Calculations on thermally driven ALD of Pt on Pt(111) with platinum 2,4-pentanedionate, Pt(C5H7O2)2, followed by H<sub>2</sub>O<sub>2</sub> (doses: 10 Pa for 2 s then 100 Pa for 10 s, with 5 s purges, acac: acetylacetonate) with a mean-field microkinetic model on RPBE//rev-vdW-DF2 (worse than guessing on published processes) (remark: this model missed its lab check; the model has no sink for the precursor's carbon, so any that stays limits growth; saturation is unsure, as dense layers rebuild the surface; no growth of Pt; that may be false, as this functional puts deposition too far uphill) yield a net Pt growth per cycle (100 °C) of 0.00 atoms/nm² and a net Pt growth per cycle (200 °C) of -0.096 atoms/nm².